DFT results

We ran r2SCAN on the (010) surface of Cu2Ni3Sn2 (Cm) (5.8 Å film) and found that its specific surface energy is 1.2 J/m2.
We ran optB86b-vdW on the Mg₆SSe₅(010) surface (#12) (5.7 Å film) (remark: doubtful: it includes the strain energy of another functional's geometry) and found that its specific surface energy is 1.0 J/m2.
When the Ni₅Pt₂(001) surface (#12) (5.7 Å film) is calculated with r2SCAN, the specific surface energy is 2.4 J/m2.
When the SnAuPd₄(110) surface (#12) (14.2 Å film) is calculated with r2SCAN, the specific surface energy is 1.5 J/m2.
We ran optPBE-vdW on the (010) surface of ScSbTe (Pnma) (6.1 Å film) and found that its specific surface energy is 0.8 J/m2.
We ran MACE-MPA-0 (machine-learned potential) on the (11-20) surface of SrNiGe2 (R-3m) (8.0 Å film) and found that its specific surface energy is 0.7 J/m2.
When the BiSn₂SbTe₅(010) surface (#8) (12.4 Å film) is calculated with PET-OMat-S (machine-learned potential), the specific surface energy is 0.1 J/m2.
When the (110) surface of Ba2GaSn6 (Fm-3m) (7.2 Å film) is calculated with PBEsol, the specific surface energy is 0.4 J/m2.
When the Sn₆CuAu₂Ni₃(10-10) surface (#164) (10.6 Å film) is calculated with PET-OMat-S (machine-learned potential), the specific surface energy is 0.8 J/m2.
When the (10-10) surface of Zr6CN2 (P-31m) (9.8 Å film) is calculated with LDA (remark: doubtful: it includes the strain energy of another functional's geometry), the specific surface energy is 2.2 J/m2.
When the SnAs(100) surface (#107) (7.9 Å film) is calculated with PBEsol, the specific surface energy is 0.7 J/m2.
When the SnTa(001) surface (#198) (5.4 Å film) is calculated with rMS-RPBEl (remark: doubtful: it includes the strain energy of another functional's geometry), the specific surface energy is 1.3 J/m2.
When the SnCoTi₄(101) surface (#124) (8.0 Å film) is calculated with PET-OMat-S (machine-learned potential), the specific surface energy is 1.3 J/m2.
We ran PBEsol on the (101) surface of Mg3RhAg2 (P4/mmm) (9.1 Å film) and found that its specific surface energy is 1.4 J/m2.
When the (100) surface of Mg4PtCu (I422) (6.4 Å film) is calculated with r2SCAN+D3(BJ)-ATM, the specific surface energy is 1.4 J/m2.
When the AgRh₂Sc₃(110) surface (#123) (4.5 Å film) is calculated with BEEF-vdW (remark: doubtful: it includes the strain energy of another functional's geometry), the specific surface energy is 1.3 J/m2.
When the (10-10) surface of Ta4W2Mo3 (P-3m1) (11.7 Å film) is calculated with EAM (force field), the specific surface energy is 2.6 J/m2.
We ran MACE-MPA-0 (machine-learned potential) on the AgW₇(010) surface (#65) (4.4 Å film) and found that its specific surface energy is 2.6 J/m2.
When the WV₂Si₂(100) surface (#127) (12.9 Å film) is calculated with PBEsol, the specific surface energy is 2.6 J/m2.
We ran PBEsol+SOC on the (101) surface of PuIn (P4/mmm) (10.5 Å film) (remark: doubtful: the cells may be in different spin or electronic states, so their differences needn't come from the stated change) and found that its specific surface energy is 1.0 J/m2.
We ran r2SCAN+rVV10 on the TiMg(101) surface (#129) (16.4 Å film) and found that its specific surface energy is 1.6 J/m2.
We ran HSE06 on the RbHS(010) surface (#11) (10.1 Å film) and found that its specific surface energy is 0.2 J/m2.
When the (11-20) surface of Pb5STe4 (R-3m) (4.5 Å film) is calculated with PET-OMat-S (machine-learned potential), the specific surface energy is 0.2 J/m2.
We ran PET-MAD-S 1.6 (machine-learned potential) on the (10-10) surface of BaLa2Se3 (P-3m1) (11.3 Å film) and found that its specific surface energy is 1.1 J/m2.
When the Ni₅Fe₂(11-20) surface (#166) (4.9 Å film) is calculated with EAM (force field), the specific surface energy is 2.0 J/m2.
When the MgBaF₄(010) surface (#63) (7.2 Å film) is calculated with r2SCAN+SOC, the specific surface energy is 0.3 J/m2.
We ran HISS on the NiLa₂S(001) surface (#63) (8.2 Å film) (remark: doubtful: it includes the strain energy of another functional's geometry) and found that its specific surface energy is 1.0 J/m2.
We ran HSE06 on the (110) surface of Hf2Pd3Ag (P4mm) (9.7 Å film) (remark: doubtful: it includes the strain energy of another functional's geometry) and found that its specific surface energy is 1.6 J/m2.
When the AgPt₅(110) surface (#123) (7.8 Å film) is calculated with EAM (force field), the specific surface energy is 2.0 J/m2.
We ran PBEsol on the PbAg₂Br₄(110) surface (#12) (4.2 Å film) and found that its specific surface energy is 0.2 J/m2.
We ran PET-OMat-S (machine-learned potential) on the (001) surface of Hf2Zr2Nb3N7 (C2/m) (14.0 Å film) and found that its specific surface energy is 1.6 J/m2.
When the SnSeTe(100) surface (#12) (11.6 Å film) is calculated with LDA (remark: doubtful: it includes the strain energy of another functional's geometry), the specific surface energy is 0.2 J/m2.